DFT results

compound & system & functional & remark & quadrupole coupling C_Q of ¹⁷O [MHz] \\
\hline
amorphous form of InGaZnO$_4$ & O atom (bonded to 1 Ga and 3 Zn at 1.94 to 2.02 Å), defect-free, melt-quenched sample 4 & r²SCAN with semicore states & such values missed their lab check; a learned potential made the glass & 1.28 \\